formula; space group; system; theory; remark; result
SnGeC14; P-4m2; +0.5% biaxial strain in the (001) plane; GFN1-xTB (tight binding); -; volume per atom 7.4 Å³ per atom
PtCo3Si8; C2/m, no. 12; -; DFT-r2SCAN; -; E_form -0.43 eV per atom
BaSi; Cmcm, no. 63; at p = 0.5 GPa; DFT-PBE; doubtful; mean Fermi velocity ⟨vF⟩ 3.053 10⁵ m/s
Nb2TaP3; Cm, no. 8; 50% unlike-species pairs, Cm ordering; DFT-PBE; doubtful: it includes the strain energy of another functional's geometry; E_form -1.01 eV per atom